tetragonal (P42/nmc) phase of ZrO<sub>2</sub> doped with Ba on 6.25% of cation sites, with 3.12% of the O sites vacant for charge compensation, Zr<sub>30</sub>Ba<sub>2</sub>O<sub>62</sub> SQS supercell, one configuration, matched to the polar phase's (111) plane at +2% biaxial strain, own lowest-energy orientation / HSE06 on r2SCAN+rVV10 geometries (remark: the same calculation in r2SCAN+rVV10 missed its lab check; the polar phase is strongly distorted; the tetragonal cell is distorted, and is tetragonal only on average) / energy relative to the polar Pca21 film: -8.6 meV per formula unit
Zn<sub>2</sub>SnO<sub>4</sub> (P<sub>4122</sub>), with 6.25% of Zn replaced by Mo (1.5 × 10^21 cm^-3), periodically repeated neutral dopants, site with 6 O neighbors, r2SCAN lattice constants of the pristine host, no SOC / DFT-r2SCAN (remark: not checked against measurements) / dopant scattering potential for electrons (rms matrix element times cell volume, between states 0.81 Å⁻¹ apart and 1.69 eV from the band edge): 11 eV Å³
HfSiO4 (I41/amd), Al on Si's site next to a vacancy of O, charge 0, Cs symmetry, local vibrational mode: the 2nd highest of 2, mainly a stretch of O-Al, in a phonon gap / HSE06 at r2SCAN's lattice (remark: its lab check passed, but had no case like this) / harmonic wavenumber: 820 cm-1
cubic diamond (carbon), substitutional Be dopant complexed with a substitutional O dopant, charge -1, spin 1/2, about Cs symmetry, nucleus: C with 4 C at 1.49 to 1.55 Å, 1.49 Å from the atom with the most spin / DFT-HSE06 / isotropic ¹³C hyperfine coupling a: -27.8 MHz / axial ¹³C hyperfine coupling b (A∥ = a + 2b): 1.01 MHz / net spin on the atom (in its Voronoi cell): -0.005 electrons / net s spin on the atom (in its PAW sphere): -0.004 electrons / net p spin on the atom (in its PAW sphere): -0.018 electrons
zinc-blende GaP (F-43m), Os on Ga's site, net spin 1 μB at charge 0 and 2 μB at charge -1 / HISS (remark: the spin is unsure; such values missed their lab check) / vertical emission energy if radiative (electron capture at charge 0): 0.67 eV / vertical photoionization energy (electron release from charge -1): 1.06 eV / vertical emission energy if radiative (hole capture at charge -1): 1.48 eV / vertical photoionization energy (hole release from charge 0): 1.87 eV
otherwise Br-covered Si(001)-2×1, reaction BH3(g) → BH2* + H* (dissociative adsorption) at the two atoms of one dimer (bare Si and bare Si), 2.36 nm² cell / HSE06-D3(BJ)//r2SCAN+rVV10 with a ωB97M-V cluster correction (remark: r2SCAN+rVV10 missed its lab check on barriers; a higher saddle may lie on the way; the saddle covers only a later part of the step; the saddle covers only part of the step) / reverse barrier: 0.10 eV
rhombohedral ordered PbZr<sub>0.5</sub>Ti<sub>0.5</sub>O<sub>3</sub> (R3m, no. 160), Pd at an interstitial site / r2SCAN with HSE06 band edges (remark: a lower state may be missing; less sure for a partly filled d or f shell; the host's gap is unsure) / transition level above valence band (+4/+2): 0.95 eV / transition level below conduction band (+4/+2): 2.93 eV
cubic titanium nitride (Fm-3m, no. 225), Sc diffusion by exchange with a vacancy, substitutional on the Ti site, paired with a Ti vacancy, chemical potentials limited by the elemental phases or spontaneous vacancy formation, competing compounds neglected / DFT-r2SCAN (remark: this method missed its lab check; diffusion in real samples may be far faster) / activation energy of diffusion with equilibrium vacancies (Ti-rich): 6.12 eV / activation energy of diffusion with equilibrium vacancies (N-rich): 3.91 eV